Computed values

According to r²SCAN+rVV10, a surface N atom (bonded to 4 Al; 0.1 Å below the adsorbate-free surface's top heavy atom; one of 2 alike) beside reacted hexafluorobutadiene (split into 3 × F (on Al) and C4F3 (on Al and N)) on bare AlN(10-10) (coverage 1.08 per nm²) (remark: other products may be lower) has a smallest bond length d(N–Al) of 1.84 angstrom and a maximum bond distance r_max(N–Al) of 1.93 angstrom.